DFT results

[r2SCAN-D4//ωB97X-D3(BJ)] gas-phase dissociative electron attachment e⁻ + PH(NMe2) → P(NMe2)⁻ + H (remark: not checked against measurements): thermochemical threshold energy at 0 K = 2.50 eV
[r2SCAN-D4//ωB97X-D3(BJ)] the gas-phase dissociative ionization e⁻ + Hf(NH2)(NMe2)3 → Hf(NH2)(NMe2)2⁺ + NMe2 + 2 e⁻ (remark: not checked against measurements): thermochemical threshold energy at 0 K = 9.27 eV